{"formula": "aqueous peracetic acid–HF oxidation of the Si–Si bond of Si(SiH₃)₃–SiH₃ as a molecular model of silicon", "case": "3 further explicit waters, etchant at 1 mol/L, its parts already together, multistep oxidation", "xc": "ωB97M-V/C-PCM//B3LYP-D4", "remark": "this method missed its lab check", "activation free energy at 25 °C (largest rise from the reactants or any earlier minimum) [kJ/mol]": 127.7, "log₁₀(k_TST/s⁻¹) per bond (25 °C, [preassociated etchant] = 1 M)": -9.6}